crystal, system, theory, remark, result
reaction between neutral NH2OH and the [Cu(NH2OH)(H2O)3]⁺ cation in water that yields [Cu(NH2OH)2]⁺ and releases 3 H2O, "ligand, in any protonation state: hydroxylamine", ωB97M-V/SMD//B3LYP-D4 with 12 explicit outer waters, this method missed its lab check; the method's mean absolute error on like measurements is 1.8 log units, log10 of the binding constant at 25 °C 2.5; standard Gibbs energy of reaction at 25 °C -14.2 kJ/mol
[Ru(C2H7NO)(H2O)4]3+ + C2H7NO = [Ru(C2H7NO)2(H2O)2]3+ + 2 H2O (aqueous), "ligand, in any protonation state: ethanolamine", PBE0-D3(BJ)/SMD//B3LYP-D4 with 12 explicit outer waters, the same calculation in ωB97M-V/SMD missed its lab check; the method's mean absolute error on like measurements is 2.2 log units; a structure keeps a stray imaginary mode, log10 of the binding constant at 25 °C 9.2
the aqueous equilibrium [Cu(CN)(H2O)3] + CN⁻ ⇌ [Cu(CN)2(H2O)2]⁻ + H2O, "ligand, in any protonation state: cyanide", ωB97M-V/SMD//B3LYP-D4 with 12 explicit outer waters plus a DLPNO-CCSD(T) correction found without them, the same calculation in ωB97M-V/SMD missed its lab check; the method's mean absolute error on like measurements is 2.3 log units, log10 of the binding constant at 25 °C 11.6
the aqueous equilibrium [Fe(H2O)6]³⁺ + C2H3O3⁻ ⇌ [Fe(C2H3O3)(H2O)4]²⁺ + 2 H2O, "ligand, in any protonation state: glycolate", r2SCAN-D4/SMD//B3LYP-D4 with no outer waters, the same calculation in ωB97M-V/SMD missed its lab check; the method's mean absolute error on like measurements is 8.8 log units, log10 of the binding constant at 25 °C 16.3
equilibrium [MoF3(H2O)3](aq) + F⁻(aq) ⇌ [MoF4(H2O)2]⁻(aq) + H2O, -, r2SCAN-D4/SMD//B3LYP-D4 with 12 explicit outer waters, the same calculation in ωB97M-V/SMD missed its lab check; the method's mean absolute error on like measurements is 1.9 log units, log10 of the binding constant at 25 °C -2.0
reaction [Cr(H2O)6]³⁺ + C6H4O2²⁻ ⇌ [Cr(C6H4O2)(H2O)4]⁺ + 2 H2O in aqueous solution, "ligand, in any protonation state: catecholate", r2SCAN-D4/SMD//B3LYP-D4 with no outer waters, the same calculation in ωB97M-V/SMD missed its lab check; the method's mean absolute error on like measurements is 8.8 log units, log10 of the binding constant at 25 °C 46.5
the aqueous equilibrium [Ru(H2O)6]³⁺ + C2H3N3 ⇌ [Ru(C2H3N3)(H2O)5]³⁺ + H2O, "ligand, in any protonation state: 1,2,3-triazole", r2SCAN-D4/SMD//B3LYP-D4 with 12 explicit outer waters, the same calculation in ωB97M-V/SMD missed its lab check; the method's mean absolute error on like measurements is 1.9 log units, log10 of the binding constant at 25 °C 8.2
the aqueous equilibrium [GeF5(H2O)]⁻ + F⁻ ⇌ [GeF6]²⁻ + H2O, -, r2SCAN-D4/SMD//B3LYP-D4 with 12 explicit outer waters, the same calculation in ωB97M-V/SMD missed its lab check; the method's mean absolute error on like measurements is 1.9 log units, log10 of the binding constant at 25 °C 1.6
[Au(H2O)4]³⁺(aq) + C6H4N3⁻(aq) ⇌ [Au(C6H5N3)(OH)(H2O)2]²⁺(aq) + H2O, "ligand, in any protonation state: benzotriazole", PBE0-D3(BJ)/SMD//B3LYP-D4 with no outer waters, the same calculation in ωB97M-V/SMD missed its lab check; the method's mean absolute error on like measurements is 8.8 log units, log10 of the binding constant at 25 °C 44.8
reaction [Ga(H2O)6]³⁺ + C6H4O2²⁻ ⇌ [Ga(C6H4O2)(H2O)4]⁺ + 2 H2O in aqueous solution, "ligand, in any protonation state: catecholate", DLPNO-CCSD(T)/CBS//B3LYP-D4 plus ωB97M-V/SMD solvation with no outer waters, the same calculation in ωB97M-V/SMD missed its lab check; the method's mean absolute error on like measurements is 9.5 log units, log10 of the binding constant at 25 °C 45.7
substitution equilibrium [Ru(H2O)6]³⁺ + I⁻ ⇄ [RuI(H2O)5]²⁺ + H2O in aqueous medium, -, ωB97M-V/SMD//B3LYP-D4 with no outer waters, this method missed its lab check; the method's mean absolute error on like measurements is 8.1 log units, log10 of the binding constant at 25 °C 9.3; standard Gibbs energy of reaction at 25 °C -52.9 kJ/mol
complexation equilibrium [Ni(H2O)6]²⁺ + C2H3O2⁻ ⇌ [Ni(C2H3O2)(H2O)5]⁺ + H2O in water, "ligand, in any protonation state: acetate", PBE0-D3(BJ)/SMD//B3LYP-D4 with no outer waters, the same calculation in ωB97M-V/SMD missed its lab check; the method's mean absolute error on like measurements is 8.8 log units, log10 of the binding constant at 25 °C 8.0
complexation equilibrium [SnF2(H2O)4]²⁺ + F⁻ ⇌ [SnF3(H2O)3]⁺ + H2O in water, -, DLPNO-CCSD(T)/CBS//B3LYP-D4 plus ωB97M-V/SMD solvation with no outer waters, the same calculation in ωB97M-V/SMD missed its lab check; the method's mean absolute error on like measurements is 9.5 log units, log10 of the binding constant at 25 °C 29.9
the aqueous equilibrium [Co(H2O)6]³⁺ + C3H2O4²⁻ ⇌ [Co(C3H2O4)(H2O)4]⁺ + 2 H2O, "ligand, in any protonation state: malonate", PBE0-D3(BJ)/SMD//B3LYP-D4 with 12 explicit outer waters, the same calculation in ωB97M-V/SMD missed its lab check; the method's mean absolute error on like measurements is 2.2 log units; a structure keeps a stray imaginary mode, log10 of the binding constant at 25 °C 15.8
the aqueous equilibrium [CoCl4(H2O)2]⁻ + Cl⁻ ⇌ [CoCl5(H2O)]²⁻ + H2O, -, LC-ωPBE-D3(BJ)/SMD//B3LYP-D4 with no outer waters, "the same calculation in ωB97M-V/SMD missed its lab check; the method's mean absolute error on like measurements is 8.8 log units; a closed shell was kept, though an open one is lower; a structure keeps a stray imaginary mode; a species may have a lower form", log10 of the binding constant at 25 °C -1.4
[Zn(H2O)6]²⁺ + SO4²⁻ = [Zn(SO4)(H2O)5] + H2O (aqueous), "ligand, in any protonation state: sulfate", ωB97M-V/SMD//B3LYP-D4 with no outer waters, this method missed its lab check; the method's mean absolute error on like measurements is 8.1 log units, log10 of the binding constant at 25 °C 9.4; standard Gibbs energy of reaction at 25 °C -53.7 kJ/mol
the aqueous equilibrium [Fe(H2O)6]³⁺ + C6H5O⁻ ⇌ [Fe(C6H5O)(H2O)5]²⁺ + H2O, "ligand, in any protonation state: phenolate", LC-ωPBE-D3(BJ)/SMD//B3LYP-D4 with no outer waters, "the same calculation in ωB97M-V/SMD missed its lab check; the method's mean absolute error on like measurements is 8.8 log units; a ligand is largely a radical, so the oxidation state is only formal", log10 of the binding constant at 25 °C 24.5
displacement of 3 H2O from [Co(H2O)6]²⁺(aq) by C5H10NO2S⁻(aq) to form [Co(C5H10NO2S)(H2O)3]⁺(aq), "ligand, in any protonation state: L-methioninate", ωB97M-V/SMD//B3LYP-D4 with no outer waters, this method missed its lab check; the method's mean absolute error on like measurements is 8.1 log units, log10 of the binding constant at 25 °C 15.8; standard Gibbs energy of reaction at 25 °C -90.3 kJ/mol
reaction [Pb(H2O)6]²⁺ + HPO4²⁻ ⇌ [Pb(HPO4)(H2O)3] + 3 H2O in aqueous solution, "ligand, in any protonation state: phosphate", r2SCAN-D4/SMD//B3LYP-D4 with 12 explicit outer waters, the same calculation in ωB97M-V/SMD missed its lab check; the method's mean absolute error on like measurements is 1.9 log units, log10 of the binding constant at 25 °C 5.1
reaction [Sc(H2O)7]³⁺ + C4H4O6²⁻ ⇌ [Sc(C4H4O6)(H2O)4]⁺ + 3 H2O in aqueous solution, "ligand, in any protonation state: L-tartrate", ωB97M-V/C-PCM//B3LYP-D4 with no outer waters, the same calculation in ωB97M-V/SMD missed its lab check, log10 of the binding constant at 25 °C 30.0
the aqueous equilibrium [Au(H2O)2]⁺ + C3H3N2⁻ ⇌ [Au(C3H4N2)(OH)] + H2O, "ligand, in any protonation state: imidazole", r2SCAN-D4/SMD//B3LYP-D4 with no outer waters, the same calculation in ωB97M-V/SMD missed its lab check; the method's mean absolute error on like measurements is 8.8 log units, log10 of the binding constant at 25 °C 30.9
ligand substitution reaction [Au(NH3)3(H2O)]³⁺ + NH3 → [Au(NH3)4]³⁺ + H2O in water, -, r2SCAN-D4/SMD//B3LYP-D4 with 12 explicit outer waters, the same calculation in ωB97M-V/SMD missed its lab check; the method's mean absolute error on like measurements is 1.9 log units, log10 of the binding constant at 25 °C 7.5
complexation equilibrium [Cr(HO2)(H2O)5]²⁺ + HO2⁻ ⇌ [Cr(HO2)2(H2O)4]⁺ + H2O in water, "ligand, in any protonation state: peroxide", r2SCAN-D4/SMD//B3LYP-D4 with no outer waters, the same calculation in ωB97M-V/SMD missed its lab check; the method's mean absolute error on like measurements is 8.8 log units, log10 of the binding constant at 25 °C 20.7
the aqueous equilibrium [Pt(H2O)4]²⁺ + C2H8N2 ⇌ [Pt(C2H8N2)(H2O)2]²⁺ + 2 H2O, "ligand, in any protonation state: ethylenediamine", PBE0-D3(BJ)/SMD//B3LYP-D4 with no outer waters, the same calculation in ωB97M-V/SMD missed its lab check; the method's mean absolute error on like measurements is 8.8 log units, log10 of the binding constant at 25 °C 38.2
ligand substitution reaction [In(C2H3N3)(H2O)5]³⁺ + C2H3N3 → [In(C2H3N3)2(H2O)4]³⁺ + H2O in water, "ligand, in any protonation state: 1,2,4-triazole", ωB97M-V/SMD//B3LYP-D4 with no outer waters, this method missed its lab check; the method's mean absolute error on like measurements is 8.1 log units, log10 of the binding constant at 25 °C 1.1; standard Gibbs energy of reaction at 25 °C -6.4 kJ/mol
ligand substitution in aqueous medium according to [Cu(H2O)4]⁺ + C7H5O2⁻ → [Cu(C7H5O2)(H2O)2] + 2 H2O, "ligand, in any protonation state: benzoate", PBE0-D3(BJ)/SMD//B3LYP-D4 with no outer waters, the same calculation in ωB97M-V/SMD missed its lab check; the method's mean absolute error on like measurements is 8.8 log units, log10 of the binding constant at 25 °C 7.1
[Bi(H2O)8]³⁺(aq) + C6H4N3⁻(aq) ⇌ [Bi(C6H5N3)(OH)(H2O)6]²⁺(aq) + H2O, "ligand, in any protonation state: benzotriazole", r2SCAN-D4/SMD//B3LYP-D4 with no outer waters, the same calculation in ωB97M-V/SMD missed its lab check; the method's mean absolute error on like measurements is 8.8 log units, log10 of the binding constant at 25 °C 9.1
Cu(C2H8N2)(H2O)+ + C2H8N2 = Cu(C2H8N2)2+ + H2O (aqueous), "ligand, in any protonation state: ethylenediamine", r2SCAN-D4/SMD//B3LYP-D4 with no outer waters, the same calculation in ωB97M-V/SMD missed its lab check; the method's mean absolute error on like measurements is 8.8 log units, log10 of the binding constant at 25 °C 8.4
[Ga(H2O)6]³⁺(aq) + NO3⁻(aq) ⇌ [Ga(NO3)(H2O)5]²⁺(aq) + H2O, "ligand, in any protonation state: nitrate", ωB97M-V/SMD//B3LYP-D4 with 12 explicit outer waters, this method missed its lab check; the method's mean absolute error on like measurements is 1.8 log units, log10 of the binding constant at 25 °C -0.9; standard Gibbs energy of reaction at 25 °C 5.1 kJ/mol
the aqueous equilibrium [FeF(H2O)5]⁺ + F⁻ ⇌ [FeF2(H2O)4] + H2O, -, LC-ωPBE-D3(BJ)/SMD//B3LYP-D4 with no outer waters, the same calculation in ωB97M-V/SMD missed its lab check; the method's mean absolute error on like measurements is 8.8 log units, log10 of the binding constant at 25 °C 12.0
formation of [Co(C6H4O2)2]²⁻ from [Co(C6H4O2)(H2O)4] and C6H4O2²⁻ with release of 4 H2O in aqueous solution, "ligand, in any protonation state: catecholate", LC-ωPBE-D3(BJ)/SMD//B3LYP-D4 with no outer waters, the same calculation in ωB97M-V/SMD missed its lab check; the method's mean absolute error on like measurements is 8.8 log units, log10 of the binding constant at 25 °C 24.2
aqueous equilibrium [Ga(H2O)6]³⁺ + C10H12N2O8⁴⁻ ⇌ [Ga(C10H12N2O8)]⁻ + 6 H2O, "ligand, in any protonation state: ethylenediaminetetraacetate", PBE0-D3(BJ)/SMD//B3LYP-D4 with no outer waters, the same calculation in ωB97M-V/SMD missed its lab check; the method's mean absolute error on like measurements is 8.8 log units, log10 of the binding constant at 25 °C 72.1